crystal, case, theory, remark, energy of a shear domain wall (Frenkel-Kontorova model) [eV/nm], energy of a tensile domain wall (Frenkel-Kontorova model) [eV/nm], width of a tensile domain wall (Frenkel-Kontorova model) [nm]
two-layer H-MoTe₂ slab in parallel orientation shearing from AbA-BcB to AbA-CaC stacking order, "sites lettered from the bottom, anions in capitals", optB86b-vdW, not checked against measurements; sensitive to the choice of valence shells, 0.912, 1.461, 5.29
stack of two antiparallel ZrSe₂ monolayers slipping from the AbC AcB to the AbC BaC stacking sequence, "under a vertical pressure of 2 GPa, sites lettered from the bottom, anions in capitals", rev-vdW-DF2, not checked against measurements; sensitive to the choice of valence shells, 0.852, 1.337, 4.94